Simulation summary

Compound; Space group; Case; Theory; Remark; Result; experimental value
rhombohedral GeSc2Te4; R3m; -; revTPSS; -; density of states within about 0.4 eV of the Fermi level 0.219 states/eV per atom; -
tetragonal magnesium hafnium titanium carbide MgHfTi2C; P4/mmm; point defect Vac_Hf[0], periodic cell with 30 atoms; GGA-PBEsol; -; density of states within about 0.4 eV of the Fermi level 0.757 states/eV per atom; -
Al10As5P3Sb2; Pm; -; r2SCAN-L; -; density of states within about 0.4 eV of the Fermi level 0.291 states/eV per atom; -
rhombohedral strontium tantalum oxide SrTa3O6; R3m; point defect Ba_Sr, 1/5 substitution; r²SCAN; -; density of states within about 0.4 eV of the Fermi level 0.367 states/eV per atom; -
Nb3Si2; P4/mbm; Zn substituting for Nb (6-fold site), 1 in 18; r2SCAN+SOC; -; density of states within about 0.4 eV of the Fermi level 0.473 states/eV per atom; -
cubic magnesium platinum boride Mg2Pt6B; Fm-3m; -; HSE; -; density of states within about 0.4 eV of the Fermi level 0.342 states/eV per atom; -
Ta2CrS6; P-31m; -; r2SCAN+D3(BJ); -; "density of states within about 0.4 eV of the Fermi level 0.337 states/eV per atom; spin polarisation near the Fermi level -44.34 %; largest spin moment on one atom 2.694 μB; energy of mixing from TaS2 and CrS2 in the P-3m1 structure -158.4 meV/atom"; -
tetragonal La2Pd4Ge3As; P4mm; -; GGA-PBEsol; -; density of states within about 0.4 eV of the Fermi level 0.518 states/eV per atom; -
hexagonal intermetallic CaCd2; P63/mmc; -; HSE; -; density of states within about 0.4 eV of the Fermi level 0.404 states/eV per atom; -
rhombohedral hafnium niobium tungsten carbide HfNb2WC3; R3m; point defect Mo_Nb (3-fold site), 1/14 substitution; MS0; -; density of states within about 0.4 eV of the Fermi level 0.320 states/eV per atom; -
tetragonal intermetallic Ru5Sn7; I4mm; point defect Bi_Sn (site 3 of 3), 4.76% Bi doping; HSE; doubtful: the average over energy may be far from the value at the Fermi level itself, and can even change the other way; density of states within about 0.4 eV of the Fermi level 0.505 states/eV per atom; -
monoclinic In4Al2N3P3; Cm; point defect Vac_In[0] (next to 1 N and 3 P), periodic cell with 36 atoms; SG4; -; density of states within about 0.4 eV of the Fermi level 0.126 states/eV per atom; -
tetragonal intermetallic IrCoNi2Al4; I4mm; point defect Vac_Ni[0] (14-fold site), periodic cell with 32 atoms; LDA; -; "density of states within about 0.4 eV of the Fermi level 0.509 states/eV per atom; net spin moment of the cell 0.000 μB; largest spin moment on one atom 0.001 μB"; -
tetragonal platinum silver sulfide Pt2AgS4; I41/amd; point defect Cl_S, 1/16 substitution; r²SCAN; -; density of states within about 0.4 eV of the Fermi level 0.245 states/eV per atom; -
trigonal calcium yttrium nickel arsenide CaYNi2As2; P-3m1; -; LDA; -; density of states within about 0.4 eV of the Fermi level 0.625 states/eV per atom; -
HfRh2Zn; P4/mmm; -; GGA-PBEsol; -; density of states within about 0.4 eV of the Fermi level 0.183 states/eV per atom; -
tetragonal strontium gallium silicide SrGaSi; I41md; point defect Ba_Sr, 1/10 substitution; LDA; -; density of states within about 0.4 eV of the Fermi level 0.453 states/eV per atom; -
hexagonal LaB7C; P-6m2; -; WC; -; density of states within about 0.4 eV of the Fermi level 0.382 states/eV per atom; -
orthorhombic intermetallic Fe3Ga; Cmcm; -; GGA-PBEsol; -; "density of states within about 0.4 eV of the Fermi level 0.825 states/eV per atom; spin polarisation near the Fermi level -6.79 %; largest spin moment on one atom 2.173 μB"; Fe3Ga (Fm-3m): ordered moment 1.5 μB (for Fe, 298 K, site A)
antiperovskite tetracobalt nitride; -; point defect P_N, 1/8 substitution; rMS-RPBEl; -; "density of states within about 0.4 eV of the Fermi level 0.779 states/eV per atom; spin polarisation near the Fermi level -67.08 %; net spin moment of the cell 48.14 μB; largest spin moment on one atom 2.084 μB"; -
hexagonal Hf4ZnGeC2; P-6m2; point defect Sc_Hf (site 2 of 2), 1/16 substitution; HSE; -; density of states within about 0.4 eV of the Fermi level 0.316 states/eV per atom; -
rhombohedral intermetallic HfZrCrMn3; R3m; -; r²SCAN; doubtful; "density of states within about 0.4 eV of the Fermi level 0.637 states/eV per atom; spin polarisation near the Fermi level 5.10 %; largest spin moment on one atom 2.133 μB"; -
TiAgCu4; F-43m; neutral Ag-on-Cu antisite, 24-atom cell; GGA-PBEsol; -; density of states within about 0.4 eV of the Fermi level 0.598 states/eV per atom; -
tetragonal intermetallic CoAl5; I4/mcm; point defect Fe_Co, 1/4 substitution; HISS; -; density of states within about 0.4 eV of the Fermi level 0.252 states/eV per atom; -